First-principles data

1. low-density amorphous structure of InGaZnO4 at 5.24 grams per cubic centimetre, O atom (bonded to 3 In and 1 Zn; 3.32 Å from the defect) at an O vacancy holding one H (charge +1; as H on metal; the missing O was bonded to 1 In, 1 Ga and 1 Zn; nearest metals Ga at 1.6 Å, Zn at 2.1 Å, In at 2.5 Å, Zn at 3.0 Å and In at 3.6 Å): r2SCAN (remark: such values missed their lab check; a learned potential made the glass) ¹⁷O quadrupolar coupling constant C_Q 3.57 MHz, quadrupole asymmetry parameter η 0.48